Computed values

Compound & Symmetry & Case & Functional & Remark & Result \\
\hline
ZnTaVO$_6$ & P1, no. 1 & - & HSE06 hybrid DFT & - & G$_{VRH}$ 24.45 GPa; isotropic Young's modulus in the Voigt–Reuss–Hill (VRH) scheme 59.09 GPa; highest phonon frequency at q = 0 for the cell used in the calculation 1034 cm^-1; Poisson's ratio ν$_H$ in the Hill approximation 0.208; speed of sound (longitudinal, polycrystalline) 3.640 km s⁻¹; transverse wave speed c$_T$ in a polycrystalline solid 2.210 km s⁻¹ \\
V$_3$Te & Pm$\bar{3}$m, no. 221 & - & optB88-vdW & - & density of electronic states g(E) within roughly 0.2 eV on either side of the Fermi level 0.952 states/eV per atom; average electron speed at the Fermi level 2.770 10⁵ m/s \\
Bi$_2$GeO$_5$ & Cmc2$_1$, no. 36 & under biaxial strain of +2% in the (001) plane & GGA-PBEsol & - & softest optical mode frequency at q = 0 (negative if unstable) 47.82 cm^-1; average high-frequency dielectric constant 5.378; directionally averaged long-wavelength refractive index 2.319 \\
RbF$_2$ & I4/mmm, no. 139 & - & GGA-PBEsol & doubtful: the average over energy may be far from the value at the Fermi level itself, and can even change the other way & density of electronic states g(E) within roughly 0.4 eV on either side of the Fermi level 0.845 states/eV per atom \\